First-principles data

At the HSE06 hybrid DFT level, the Co_Zr defect in monoclinic ZrO₂ (charge +2, spin 5/2, about C1 symmetry, nucleus: O with 1 Co at 1.73 Å and 2 Zr at 2.26 Å, 1.73 Å from the atom with the most spin) (remark: a lower, rearranged state exists; the ground state is unsure) shows a ¹⁷O principal hyperfine coupling constant (smallest in magnitude) of 1.25 MHz, an intermediate-magnitude principal value of the ¹⁷O hyperfine tensor of -6.25 MHz, a largest-magnitude principal value of the ¹⁷O hyperfine tensor of -23.0 MHz and a core spin-polarisation contribution to A_iso(¹⁷O) of 9.77 MHz.
According to HSE06 hybrid DFT, a nearest-neighbor C_O–Si_Al pair in α-Al₂O₃ (R3̄c, #167) (charge +1, spin 1, about C1 symmetry, nucleus: O with 4 Al at 1.85 to 2.03 Å, 2.58 Å from the atom with the most spin) has a ¹⁷O principal hyperfine coupling constant (smallest in magnitude) of -11.9 MHz, an intermediate-magnitude principal value of the ¹⁷O hyperfine tensor of -12.3 MHz, a largest-magnitude principal value of the ¹⁷O hyperfine tensor of -29.6 MHz and a core spin-polarisation contribution to A_iso(¹⁷O) of 4.47 MHz.